Computed values

HSE06 ΔSCF on r2SCAN+rVV10 geometries predicts that a Sn atom (in C2H7O3Sn; bonded to 3 O, and to 2 O of the surface) of the adsorbed product of the step O-Sn(OMe)3* + H2O → O-Sn(OH)(OMe)2* + MeOH (earlier: Sn(OMe)4 monomer binds at O-H and loses OMe as MeOH) on amorphous InGaZnO4 with 6.9 OH per nm² (coverage 0.86 per nm²) (remark: not checked against measurements; one small patch, and a learned potential made the glass; the surface is metastable, as it has a lower form; the product may have lower forms) has a core-level Sn 3d5/2 binding-energy shift (relative to Sn bonded to 4 O in gaseous Sn(OMe)4) of -1.02 eV.

DD-RSH-CAM gives a strontium atom occupying an aluminum lattice site in normal spinel MgAl2O4 (remark: a lower state may be missing; a further charge may be stable; this method missed its lab check) a highest stable charge of 1 e and a lowest stable charge of -1 e.

HSE06 gives the complex formed by a nitrogen atom occupying an oxygen lattice site and a nitrogen atom occupying an oxygen lattice site in monoclinic ZrO2 (P2_1/c) (charge +3, spin 1/2, on the O site with 3 Zr at a mean 2.09 Å and the O site with 3 Zr at a mean 2.09 Å, about C1 symmetry, nucleus: N with 1 N at 1.18 Å and 3 Zr at 2.36 to 2.86 Å, part of the defect and with the most spin, mean of 2 alike) an isotropic ¹⁴N hyperfine coupling a of 6.08 MHz, an axial ¹⁴N hyperfine coupling b (A∥ = a + 2b) of 21.3 MHz, a quadrupole coupling eQVzz/h of ¹⁴N of 4.18 MHz, a field-gradient asymmetry η of 0.13, a net spin on the atom (in its Voronoi cell) of 0.390 electrons and a net s spin on the atom (in its PAW sphere) of 0.006 electrons.

DD-PBE0 on HSE06 geometries gives Al on Ge's site next to Al on Ge's site in α-quartz GeO2 (P3121) (charge -1, spin 1/2, about C1 symmetry, nucleus: Al with 4 O at 1.72 to 1.83 Å, part of the defect, 1.83 Å from the atom with the most spin, mean of 2 alike) (remark: the isotropic part lacks core polarization) an isotropic ²⁷Al hyperfine coupling a of -25.1 MHz and an axial ²⁷Al hyperfine coupling b (A∥ = a + 2b) of 1.22 MHz.

PBEsol gives the band of the antisymmetric Hf-O stretch of O bonded to three Hf (mixed with the bend of OH bonded to three Hf; antisymmetric Hf-O stretch of OH bonded to two Hf; the 2nd highest in wavenumber of 3 such; one mode per cell) at the reacting site after the step O-H* + HfCl4 → O-HfCl3* + HCl on hydroxylated (001)-oriented monoclinic HfO2 surface with 7.6 × 10¹⁴ bridging OH/cm² (1.1 nm² per periodic cell) (remark: not checked against measurements; the product may have lower forms; less sure, as it couples to atoms that were held; rough, from few k-points) an infrared intensity (per cell, summed over both in-plane directions) of 140 km/mol.

TASK predicts that an O vacancy with 2 N in place of 2 O beside it near the interface of amorphous Al2O3 on amorphous SiO2 (0.6 Å into the amorphous Al2O3 from interface 1) (remark: one site in one model; one charge is only metastable; the glass itself may hold the carrier; a nearby site is lower; a lower state of another sort isn't counted; includes a wider rearrangement of the stack; the same calculation in HSE06 missed its lab check) has a transition level above valence band of amorphous Al2O3 (+1/0) of -0.04 eV.

r2SCAN + T-matrix and Boltzmann transport gives In on Zn's site in zinc-blende ZnSe (F-43m) (charge +1, no free-carrier scattering, 1e20 defects/cm³) (remark: this method missed its lab check on dopants that give free carriers; the defect's scattering is probably a little low) a lattice thermal conductivity at 200 K of 23.8 W/(m K), a lattice thermal conductivity at 400 K of 11.6 W/(m K) and a lattice thermal conductivity at 600 K of 7.38 W/(m K).

PBEsol predicts that the band of the bend of CH bonded to two C and Ru (the 4th highest in wavenumber of 4 such; 6 modes per cell) at the reacting site before the step O-H* + O-Ru(C5H5)* → (O)2Ru* + CpH (earlier: RuCp2 binds at O-H and loses Cp as CpH) on amorphous SiO2 with a surface OH density of 4.1 nm⁻² (1.5 nm² per periodic cell) (remark: such values missed their lab check in r2SCAN+rVV10; one small patch, and a learned potential made the glass) has a harmonic wavenumber (intensity-weighted mean) of 822 cm-1.

r2SCAN predicts that a Ga atom (bonded to 6 O at 1.90 to 2.18 Å) in a-Ga2O3 (quenched structure 8, no defects) (remark: such values missed their lab check; a learned potential made the glass) has a quadrupole coupling C_Q of ⁷¹Ga of 17.7 MHz and a field-gradient asymmetry η of 0.45.

r2SCAN + harmonic transition-state theory predicts that an additional O atom in a-Ta36Si14N50 (neglecting quantum-mechanical tunneling, mean for the set of cells) (remark: not checked against measurements; a most stable site has a host atom moved to another place, and a lower one may have been missed; one hop may have a higher saddle; the chain of hops may not join up in DFT; leaves out a cell with no converged saddle; for H in metallic glasses such barriers are mostly above the measured ones; a learned potential made the glass; may be off by several orders of magnitude) has a log10 of the diffusivity in m²/s (25 °C) of -52.4, a log10 of the diffusivity in m²/s (100 °C) of -43.2 and a log10 of the diffusivity in m²/s (400 °C) of -26.9.

r2SCAN predicts that an In atom (bonded to 5 O at 2.05 to 2.28 Å) in amorphous In-Ga mixed oxide with a molar In-to-Ga ratio of 1:2 (quenched structure 3, no defects) (remark: such values missed their lab check, which had only other elements; a learned potential made the glass) has a quadrupole coupling C_Q of ¹¹⁵In of -285 MHz and a field-gradient asymmetry η of 0.63.

HSE06 on r2SCAN geometries predicts that an O atom (bonded to 2 In and 1 Ga; 2.63 Å from the defect) at an O vacancy with one H 2.3 Å away (charge -1; as H on metal; the missing O was bonded to 3 In; the metals nearest to the vacant site are In at 1.5 Å, In at 1.9 Å, In at 2.3 Å, In at 3.1 Å and In at 3.5 Å) in amorphous multicomponent oxide with In, Ga and Zn cations in a mole ratio of 10:1:1 (remark: such values missed their lab check; a learned potential made the glass; it may ionize in a larger cell; metals trap two of the electrons, and in HSE06 such forms are almost never as stable as charge +1) has a quadrupole coupling C_Q of ¹⁷O of -4.74 MHz.

ωB97M-V//ωB97X-D3(BJ) predicts that the gas-phase proton-transfer reaction SiH2Cl2 + CH3CH2OH → SiH2ClOCH2CH3 + HCl has a Eckart tunneling factor at the highest transition state (100 °C) of 1, a Eckart tunneling factor at the highest transition state (200 °C) of 1, a Eckart tunneling factor at the highest transition state (300 °C) of 1 and a Eckart tunneling factor at the highest transition state (400 °C) of 1.

RPBE gives a single W adatom on Fe(100) an energy change on exchange with a surface atom of -0.996 eV.

PBEsol at r2SCAN's lattice gives the complex formed by a nitrogen atom occupying an oxygen lattice site and a vacancy on the oxygen sublattice in hexagonal La2O3 (defect charge 0, pair on a 4-fold O site and a 6-fold O site, point group Cs) a mean distance from N to 3 La neighbours (for the defect's N) of 2.343 Å.

HSE06 on r2SCAN geometries gives a Zn atom (bonded to 4 O; to 5 O without the defect; 2.53 Å from the defect) at an O vacancy (charge +2; the missing O was bonded to 2 Ga and 2 Zn; nearest metals Ga at 1.9 Å, Zn at 2.4 Å, Ga at 2.4 Å, Zn at 2.5 Å and Zn at 3.6 Å) in amorphous multicomponent oxide with In, Ga and Zn cations in a mole ratio of 2:1:3 (remark: such values missed their lab check; a learned potential made the glass; includes a lasting rearrangement of the glass) a quadrupole coupling C_Q of ⁶⁷Zn of 25.4 MHz.